Formula & Case & Method & Remark & Net Ru growth per cycle (300 °C) [atoms/nm²] & Net Ru growth per cycle (400 °C) [atoms/nm²] \\
\hline
plasma-free ALD of Ru metal on Ru(0001) with the ethyl complex CpRu(CO)2(C2H5) and O$_{2}$ & doses: 10 Pa for 2 s then 100 Pa for 10 s, with 5 s purges & a mean-field microkinetic model on optB88-vdW//rev-vdW-DF2 (worse than guessing on published processes) & this model missed its lab check; the model has no sink for the precursor's carbon, so any that stays limits growth; self-limited growth & 2.9 & 3.0 \\